First-principles data

According to PBEsol on HSE06 geometries, Ta on Zr's site next to interstitial O in monoclinic ZrO2 (P21/c) (charge 0, spin 1/2, about C1 symmetry, nucleus: Zr with 8 O at 2.08 to 2.36 Å, 2.11 Å from the atom with the most spin) (remark: this charge is never the stable one; the isotropic part lacks core polarization) has a ⁹¹Zr anisotropic hyperfine coupling constant b (A∥ = a + 2b) of 0.32 MHz.